Simulation summary

- amorphous In-Ga oxide (In:Ga = 1:5), Ga atom (with a share of the trapped electrons; neighbours O at 1.90, 1.96 and 2.08 Å; nearest metal In at 2.66 Å; 1.69 Å from the defect) at an O vacancy holding one H (charge -1; as H on metal; the missing O was bonded to 1 In and 2 Ga; nearest metals Ga at 1.7 Å, In at 1.9 Å, Ga at 2.1 Å, Ga at 3.1 Å and Ga at 3.6 Å): r2SCAN (remark: a learned potential made the glass; metals trap two of the electrons, and in HSE06 such forms are almost never as stable as charge +1) s-electron gain inside the atomic sphere vs. the same atom with no defect 0.21
- sapphire (aluminum(III) oxide), N_O-Cu_i, charge +2, spin 1, about C1 symmetry, nucleus: O with 4 Al at 1.90 to 2.08 Å and 1 Cu at 2.01 Å, 2.01 Å from the atom with the most spin: HSE06 ¹⁷O hyperfine coupling (A_xx + A_yy + A_zz)/3 -7.97 MHz, ¹⁷O dipolar hyperfine coupling T (A∥ = a_iso + 2T) -4.87 MHz, ¹⁷O quadrupole coupling constant 2.10 MHz, EFG asymmetry parameter η 0.34, N↑ − N↓ in the atom's Voronoi cell 0.044 electrons, site-projected net spin of s character (PAW sphere) 0.002 electrons